Q: What does HSE06-D3(BJ)//r2SCAN+rVV10 give for the reaction O-H* + ZrCl4 → O-ZrCl3* + HCl (first ligand exchange) on OH-terminated α-cristobalite SiO2(101), 4.9 single SiOH/nm² (1.63 nm² cell) (remark: r2SCAN+rVV10 missed its lab check on barriers; a lower path may exist; the saddle may be that of another motion)?
A: The E_a from the adsorbed state is 0.65 eV, the ΔE‡ measured from the infinitely separated reactants is -0.58 eV, the ΔE‡_rev (referenced to an intermediate) is 0.32 eV and the overall energy barrier including desorption (largest rise from any state to a later one) is 0.72 eV.

Q: What does r²SCAN give for a Ga atom (bonded to 5 O; 2.92 Å from the defect) at interstitial H (charge -1; as H on metal; nearest metals Zn at 1.7 Å, Ga at 1.8 Å, Zn at 2.2 Å, Ga at 2.9 Å and Ga at 3.1 Å) in low-density amorphous InGaZnO4 (5.53 g/cm³) (remark: such values missed their lab check; a learned potential made the glass; usually not the lowest form at this charge)?
A: The nuclear quadrupole coupling constant C_Q of ⁷¹Ga is 23.3 MHz and the asymmetry parameter η of the electric field gradient tensor is 0.30.

Task: estimate the r2SCAN ΔSCF on r2SCAN+rVV10 geometries result for a surface Hf atom (bonded to 4 O and 2 H; 0.9 Å below the adsorbate-free surface's top heavy atom) beside reacted SiH4 (split into SiH3 (on Hf and O) and H (on Hf)) on bare (001) surface of monoclinic HfO2 (coverage 0.95 per nm²) (remark: its lab check passed, but had no case like this; the surface is metastable, as it has a lower form; other products may be lower; less sure for a transition metal in a compound).
Answer: Hf 4f7/2 CLS relative to the substrate component -0.12 eV, ΔBE_initial(Hf 4f7/2) vs. substrate peak -0.22 eV and relaxation contribution to the Hf 4f7/2 chemical shift with respect to the substrate peak 0.10 eV

Task: estimate the RPBE//rev-vdW-DF2 result for CH3C(C)C(CH)CH3* + O* -> CH3C(C)C(C)CH3* + OH* on Ru (10-11).
Answer: activation energy E_a (reference: reactants adsorbed separately) 1.40 eV